With rev-vdW-DF2, we obtain for the reaction W(CH3)6* → W(CH3)5* + CH3* on W(110) a W-C separation at the saddle point for the dissociating bond of 2.31 Å, a magnitude of the imaginary vibrational wavenumber at the saddle point, slab kept rigid of 56 cm-1, a Bader charge on the adsorbate in the transition state (net) of -0.19 e and an E_ZPE(TS) − E_ZPE(IS) of -0.02 eV.